First-principles data

the gas-phase reaction NbO(NMe2)3 → NbO(NMe2)2 + NMe2
functional: a collision-limit estimate on ωB97M-V//PBE0-D3(BJ)
remark: not checked against measurements
upper bound on log10(k∞/s⁻¹) at 200 °C: -18.1
upper bound on log10(k∞/s⁻¹) at 300 °C: -11.5
upper bound on log10(k∞/s⁻¹) at 400 °C: -6.8

gas-phase reaction LaCl3(NHMe2) → LaCl3 + HNMe2
functional: a collision-limit estimate on PBE0-D3(BJ)
remark: not checked against measurements
upper bound on log10(k∞/s⁻¹) at 200 °C: 3.7
upper bound on log10(k∞/s⁻¹) at 300 °C: 6.3
upper bound on log10(k∞/s⁻¹) at 400 °C: 8.1

the gas-phase reaction [HfH4]2 → 2 HfH4
functional: a collision-limit estimate on ωB97M-V//PBE0-D3(BJ)
remark: not checked against measurements
upper bound on log10(k∞/s⁻¹) at 200 °C: -0.9
upper bound on log10(k∞/s⁻¹) at 300 °C: 2.0
upper bound on log10(k∞/s⁻¹) at 400 °C: 4.0

the gas-phase reaction InH2(NEt2) → InH(NEt2) + H
functional: a collision-limit estimate on r²SCAN-D4//PBE0-D3(BJ)
remark: not checked against measurements
upper bound on log10(k∞/s⁻¹) at 200 °C: -14.9
upper bound on log10(k∞/s⁻¹) at 300 °C: -9.4
upper bound on log10(k∞/s⁻¹) at 400 °C: -5.5

gas-phase reaction SiF3(O2CH) → SiF3 + O2CH
functional: a collision-limit estimate on ωB97M(2)//PBE0-D3(BJ)
remark: not checked against measurements
upper bound on log10(k∞/s⁻¹) at 200 °C: -38.9
upper bound on log10(k∞/s⁻¹) at 300 °C: -28.8
upper bound on log10(k∞/s⁻¹) at 400 °C: -21.7

gas-phase reaction AsMe → As + Me
functional: a collision-limit estimate on r²SCAN-D4//PBE0-D3(BJ)
remark: not checked against measurements
upper bound on log10(k∞/s⁻¹) at 200 °C: -9.3
upper bound on log10(k∞/s⁻¹) at 300 °C: -4.9
upper bound on log10(k∞/s⁻¹) at 400 °C: -1.8

gas-phase reaction WF5(NHtBu) → WF5 + NHtBu
functional: a collision-limit estimate on CCSD(T)//PBE0-D3(BJ)
remark: not checked against measurements
upper bound on log10(k∞/s⁻¹) at 200 °C: -15.6
upper bound on log10(k∞/s⁻¹) at 300 °C: -9.2
upper bound on log10(k∞/s⁻¹) at 400 °C: -4.8

gas-phase reaction WFCl5 → WCl5 + F
functional: a collision-limit estimate on ωB97M(2)//PBE0-D3(BJ)
remark: not checked against measurements; spin-orbit coupling is treated only roughly
upper bound on log10(k∞/s⁻¹) at 200 °C: -22.5
upper bound on log10(k∞/s⁻¹) at 300 °C: -15.5
upper bound on log10(k∞/s⁻¹) at 400 °C: -10.7

the gas-phase reaction Hf(NMe2)4(NH3) → Hf(NMe2)4 + NH3
functional: a collision-limit estimate on CCSD(T)//PBE0-D3(BJ)
remark: not checked against measurements
upper bound on log10(k∞/s⁻¹) at 200 °C: 12.9

gas-phase reaction AlMe2(OtBu) → AlMe(OtBu) + Me
functional: a collision-limit estimate on r²SCAN-D4//PBE0-D3(BJ)
remark: not checked against measurements
upper bound on log10(k∞/s⁻¹) at 200 °C: -16.9
upper bound on log10(k∞/s⁻¹) at 300 °C: -10.8
upper bound on log10(k∞/s⁻¹) at 400 °C: -6.5

gas-phase reaction CaCl2 → CaCl + Cl
functional: a collision-limit estimate on r²SCAN-D4//PBE0-D3(BJ)
remark: not checked against measurements
upper bound on log10(k∞/s⁻¹) at 200 °C: -37.6
upper bound on log10(k∞/s⁻¹) at 300 °C: -28.2
upper bound on log10(k∞/s⁻¹) at 400 °C: -21.6

gas-phase reaction ZrF2Cl2 → ZrFCl2 + F
functional: a collision-limit estimate on CCSD(T)//PBE0-D3(BJ)
remark: not checked against measurements
upper bound on log10(k∞/s⁻¹) at 200 °C: -52.7
upper bound on log10(k∞/s⁻¹) at 300 °C: -40.5
upper bound on log10(k∞/s⁻¹) at 400 °C: -32.0

the gas-phase reaction AlCl2(Me-amd) → AlCl2 + Me-amd, Me-amd: N,N'-dimethylacetamidinato
functional: a collision-limit estimate on ωB97M-V//PBE0-D3(BJ)
remark: not checked against measurements
upper bound on log10(k∞/s⁻¹) at 200 °C: -37.8
upper bound on log10(k∞/s⁻¹) at 300 °C: -27.7
upper bound on log10(k∞/s⁻¹) at 400 °C: -20.6

gas-phase reaction Si(OMe)3(Me-amd) → Si(OMe)3 + Me-amd, Me-amd: N,N'-dimethylacetamidinato
functional: a collision-limit estimate on r²SCAN-D4//PBE0-D3(BJ)
remark: not checked against measurements
upper bound on log10(k∞/s⁻¹) at 200 °C: -22.7
upper bound on log10(k∞/s⁻¹) at 300 °C: -15.1
upper bound on log10(k∞/s⁻¹) at 400 °C: -9.8

gas-phase reaction WO2 → WO + O
functional: a collision-limit estimate on PBE0-D3(BJ)
remark: not checked against measurements; spin-orbit coupling is treated only roughly; a ground state's spin is unsure
upper bound on log10(k∞/s⁻¹) at 200 °C: -55.5
upper bound on log10(k∞/s⁻¹) at 300 °C: -42.9
upper bound on log10(k∞/s⁻¹) at 400 °C: -34.1

gas-phase reaction SnCl3(NEtMe) → SnCl2(NEtMe) + Cl
functional: a collision-limit estimate on CCSD(T)//PBE0-D3(BJ)
remark: not checked against measurements
upper bound on log10(k∞/s⁻¹) at 200 °C: -17.7
upper bound on log10(k∞/s⁻¹) at 300 °C: -11.5
upper bound on log10(k∞/s⁻¹) at 400 °C: -7.2